Computed values

Compound	Symmetry	Case	Functional	Remark	Result
SrMg2Rh2	I4/mmm	-	LDA	-	electronic DOS in a window of about ±0.4 eV centered on the Fermi energy 0.586 states/eV per atom
CoHf₂Ni₆	-	(001) surface slab, about 12 Å thick (on the ordered crystal's own axes), with Pt for the outermost Ni	TM	-	magnetic moment 0.20 μB/atom
ZrTiAs2Te2	Imm2	(100) surface, 3.6 Å film	HSE06	doubtful: it includes the strain energy of another functional's geometry	surface formation energy 0.70 J/m²
ScOBr (scandium oxide bromide)	Pmmn, #59	atomically thin sheet, 3 layers	HSEsol	-	VBM depth below vacuum 8.09 eV
suredaite (PbS₃Sn)	-	bismuth dopant on a tin site, 1 in 8	r2SCAN+rVV10	-	calculated gap between the highest occupied and lowest unoccupied levels 0.000 eV
Mo₄Ti	R-3m, #166	-	r2SCAN	-	a-axis lattice constant 4.444 Å; length of lattice vector c 13.70 Å; ρ 9.179 g/cm³; mean NN distance 2.699 Å; shortest interatomic distance 2.685 Å
beta-manganese(IV) oxide	-	aluminum dopant on a manganese site, 1 in 8	HSE06	-	net spin magnetisation per cell 2.001 μB; highest spin magnetic moment among all atomic sites 2.544 μB
Hf₃N₆NbSc₂	C2/m, #12	sulfur dopant on a nitrogen site (site 1 of 2), 1 in 18	PBEsol	-	substitution energy 2.47 eV